First-principles data

r2SCAN+D3(BJ) run on monoclinic Bi1 Sb3 Te6 (Cm) finished: average bond length from Sb to its 6 closest atoms = 3.084 Å, average bond length from Bi to its 6 closest atoms = 3.137 Å
r2SCAN+D3(BJ) run on monoclinic As3 S2 Sb1 Se4 (Cm) finished: average bond length from Sb to its 6 closest atoms = 2.857 Å, average bond length from As to its 6 closest atoms = 2.724 Å
r2SCAN+D3(BJ) run on monoclinic Bi3 Br4 Sb1 Te4 (Cm) finished: average bond length from Sb to its 6 closest atoms = 3.060 Å, average bond length from Bi to its 6 closest atoms = 3.049 Å
r2SCAN+D3(BJ) run on Bi3SbSe4Te2 (Cm) finished: average bond length from Sb to its 6 closest atoms = 2.922 Å, average bond length from Bi to its 6 closest atoms = 3.025 Å